First-principles data

| compound | space group | functional | elastic stiffness c11 [GPa] | elastic stiffness c12 [GPa] | elastic stiffness c13 [GPa] | elastic stiffness c33 [GPa] | elastic stiffness c44 [GPa] |
|---|---|---|---|---|---|---|---|
| Nb2Rh3 | I4/mmm | PET-OMat-S (machine-learned potential) | 230.7 | 265.5 | 139.1 | 303.0 | 56.47 |
| AgInSe2 | R-3m | SevenNet-l3i5 (machine-learned potential) | 89.42 | 45.67 | 45.75 | 82.86 | -0.87 |